DFT results

[r²SCAN] A15 Mo3Ge(310) (Pm-3n): WF = 4.3 eV
[HSE06] InCs2PO4 (P213): computed Eg^dir = 4.03 eV, computed Eg^SOC = 4.01 eV, density = 4.47 g/cm^3, energy relative to competing phases = 105 meV atom⁻¹
[DD-RSH-CAM with spin-orbit coupling] Ta2SrSi4O14 (Pc): computed Eg^dir − Eg (DD-RSH-CAM) = 0.03 eV
[an independent-particle absorption spectrum (r2SCAN+rVV10, shifted to HSE06's gap)] DyHS (P4/nmm) (remark: 4f levels left out): computed blueshift of the optical absorption onset from the electronic band gap = 1.25 eV, Δn(589 nm) = 0.096, refractive index at a wavelength of 589 nm = 2.89